B2GP-PLYP-D3(BJ)//ωB97X-D3(BJ) predicts that gaseous AsH(OMe) (name: hydrido(methoxo)arsenic) (remark: not checked against measurements) has an IE_v of 8.06 eV, an ionization energy (adiabatic) of 7.87 eV, a vertical EA of 0.67 eV, an adiabatic electron affinity EA_ad of 0.94 eV and an E(neutral) − E(anion) at the anion's equilibrium geometry of 1.12 eV. HSE06 predicts that an O vacancy filled by one H in amorphous In-Ga-Zn oxide, In:Ga:Zn atomic ratio 1:2:1 (mean over 4 sites with 1 In + 1 Ga + 1 Zn around the site, Fermi level at the conduction band minimum, against ½O2 and ½H2) (remark: a learned potential made the glass; not checked against measurements; some of its traps are shallow in r2SCAN, and may ionise in a larger cell) has a ΔEf (charge -1) of 4.17 eV. r2SCAN+rVV10 gives pyrrole adsorbed on β-Si3N4(0001) with 6.0 NH2 and 6.0 NH per nm² (coverage 0.67 per nm², intact) a net atoms-in-molecules (Bader) charge on the adsorbate of -0.02 e and an adsorption-induced vacuum level shift of 0.42 eV. HSE06 on r2SCAN geometries predicts that an O atom (bonded to 1 Ga and 3 Zn; 3.96 Å from the defect) at an O vacancy holding one H (charge -1; as H on metal; the missing O was bonded to 3 In and 1 Ga; nearest metals In at 1.6 Å, In at 1.8 Å, In at 2.2 Å, Zn at 3.5 Å and Ga at 3.6 Å) in amorphous InGaZnO4 (remark: such values missed their lab check; a learned potential made the glass; metals trap two of the electrons, and in HSE06 such forms are almost never as stable as charge +1) has an electric quadrupole coupling constant C_Q of the O-17 nucleus of 1.04 MHz. ωB97M-V/SMD//B3LYP-D4 with no outer waters gives aqueous [CrO2F(OH)] (tetrahedral, singlet) a Wiberg bond index (WBI) between Cr and F of 0.64, a lowest Cr–oxo Wiberg bond index of 1.83, a largest Cr=O Wiberg bond index of 1.85 and a bond order between chromium and coordinated OH⁻ from Wiberg analysis of 0.94. binary-encounter-Bethe (BEB) theory on Hartree-Fock orbitals with an ωB97M-V threshold gives gaseous NiI(NH2) (name: amidoiodonickel) (remark: not checked against measurements; Hartree-Fock's electronic state may differ from DFT's) a total electron ionization (EI) cross-section maximum of 10.9 Å² and a position of the maximum in the electron ionisation cross-section of 64 eV. rev-vdW-DF2 predicts that the formation of Rh(CH₂CHCH₂)₂* and CH₂CHCH₂* from Rh(CH₂CHCH₂)₃* on rhodium (111) precovered with NH at an areal density of 5.7 × 10¹⁴ cm⁻² (1.57 nm² cell) (remark: this method missed its lab check on clean surfaces' barriers; any barrier to entering the layer is left out; no saddle, and the path may rise further) has an E_max of the proposed path vs. gas-phase reactant of 0.10 eV. B3LYP-D4/C-PCM with no outer waters predicts that aqueous [Hg(OH)2(H2O)] (T-shaped, singlet) has a largest harmonic wavenumber of 3844 cm-1.